Calculations on anti-Th3P4-type Y$_4$Sb$_3$ with r²SCAN+rVV10 yield a net magnetic moment of 0.37 μB/atom.

Calculations on strontium fluorapatite (Sr$_5$(PO$_4$)$_3$F) with r²SCAN yield a net magnetic moment of 0.00 μB/atom.

With HSE, we obtain for arsenenic acid (space group P2$_1$/c, no. 14) a net magnetic moment of 0.00 μB/atom.

Calculations on CrAl$_3$ (space group I4/mmm, no. 139) with r²SCAN yield a net magnetic moment of 0.00 μB/atom.

Calculations on Sc$_4$Ti$_3$O$_{12}$ (space group P$\bar{1}$, no. 2) with r²SCAN yield a net magnetic moment of 0.00 μB/atom.

With HSE, we obtain for cubic double perovskite lead scandium tantalum oxide a net magnetic moment of 0.00 μB/atom.

Calculations on pyrochlore Y2Hf2O7 (space group Fd-3m) with r²SCAN yield a net magnetic moment of 0.00 μB/atom.

With r²SCAN+rVV10, we obtain for ε-Ag2V4O11 (space group C2/m) a net magnetic moment of 0.00 μB/atom.

Calculations on Tm$_6$RuZn$_5$ (space group Cmmm, no. 65) with r²SCAN (remark: 4f moments left out) yield a net magnetic moment of 0.00 μB/atom.

With HSE, we obtain for monoclinic LuAM a net magnetic moment of 0.00 μB/atom.

Calculations on Y$_2$CrO$_6$ (space group I$\bar{4}$2m, no. 121) with r²SCAN+U yield a net magnetic moment of 0.00 μB/atom.

Calculations on CuCd2AlSe4 (space group I-4) with r²SCAN yield a net magnetic moment of 0.00 μB/atom.

Calculations on Cu2MgGeTe4 (space group I-42m) with HSE yield a net magnetic moment of 0.00 μB/atom.

Calculations on zircon erbium vanadate with r²SCAN+U (remark: 4f moments left out) yield a net magnetic moment of 0.00 μB/atom.

With HSE, we obtain for Na3TaO4 (space group P-43n) a net magnetic moment of 0.00 μB/atom.

Calculations on Mn$_2$Fe$_3$Ge (space group I4$_1$/amd, no. 141) with r²SCAN yield a net magnetic moment of 0.00 μB/atom.

Calculations on Hf$_3$SiO$_8$ (space group I$\bar{4}$2m, no. 121) with HSE yield a net magnetic moment of 0.00 μB/atom.

With r²SCAN, we obtain for Li$_4$TaNb$_3$O$_{12}$ (space group R3, no. 146) a net magnetic moment of 0.00 μB/atom.

Calculations on CsPtTl$_4$ (space group Pmma, no. 51) with r²SCAN yield a net magnetic moment of 0.00 μB/atom.

Calculations on ZrMoSi (space group Pnma, no. 62) with r²SCAN yield a net magnetic moment of 0.00 μB/atom.

With HSE, we obtain for double perovskite barium nickel tungstate a net magnetic moment of 0.00 μB/atom.

Calculations on Cr$_3$B$_4$ (space group Immm, no. 71) with GGA-PBEsol yield a net magnetic moment of 0.00 μB/atom.

With r²SCAN, we obtain for BaSr2Au2 (space group R-3) a net magnetic moment of 0.00 μB/atom.

Calculations on barium disulfide (space group C2/c, no. 15) with rev-vdW-DF2 yield a net magnetic moment of 0.00 μB/atom.

With r²SCAN, we obtain for Co$_3$PdO$_6$ (space group P2/m, no. 10) a net magnetic moment of 0.10 μB/atom.

Calculations on ruthenium diboride (space group P6/mmm, no. 191) with r²SCAN yield a net magnetic moment of 0.00 μB/atom.

With r²SCAN, we obtain for silver gallium germanium sulfide (space group I$\bar{4}$, no. 82) a net magnetic moment of 0.00 μB/atom.

With r²SCAN+rVV10, we obtain for CsZnP (space group P63/mmc) a net magnetic moment of 0.00 μB/atom.

With r²SCAN+rVV10, we obtain for CdBiSb (space group P1) a net magnetic moment of 0.00 μB/atom.

With r²SCAN, we obtain for Na$_2$CdPb (space group F$\bar{4}$3m, no. 216) a net magnetic moment of 0.00 μB/atom.

Calculations on Ca$_2$Ga (space group C2/m, no. 12) with optB86b-vdW yield a net magnetic moment of 0.00 μB/atom.

Calculations on Nb$_3$Se$_2$S$_4$ (space group C2/m, no. 12) with r²SCAN+rVV10 yield a net magnetic moment of 0.00 μB/atom.